First-principles data

reidite (zirconium(IV) silicate) [I4$_{1}$/a, #88] by HSEsol -> E$_{form}$ -3.3 eV per atom [expt.: ZrSiO4 (phase not stated): formation enthalpy -2033.4 kJ/mol, or -3.5125 eV/atom (298 K)]
Ba$_{7}$Co$_{3}$FeLaMo$_{4}$O$_{24}$ [R3m, #160] by r2SCAN -> E$_{form}$ -2.6 eV per atom
InLa$_{4}$RbTe$_{4}$ [C2/m, #12] by r2SCAN+rVV10 -> E$_{form}$ -1.5 eV per atom
Ni$_{17}$Y$_{2}$ [R$\bar{3}$m, #166] by r2SCAN -> E$_{form}$ -0.2 eV per atom